Computed values

formula; symmetry; case; theory; E_form [eV/atom]
ReOsIr2; #51; no spin; r2SCAN meta-GGA; -0.15
GaAl3Sb4; #215; -; r2SCAN+D4; -0.23